First-principles data

compound  system  theory  remark  mean tilt of the tails from the surface normal [degrees]
bare tetragonal SrTiO3(001), TiO2-ended  ordered monolayer of the phosphonic acid C4H11O3P (R-PO(OH)2 → RPO3H* + H*, R = butyl, H* on a surface anion), coverage 2.2 molecules nm⁻², 2 per surface cell  rev-vdW-DF2  this kind of calculation missed its lab check; such tilts were far too large  64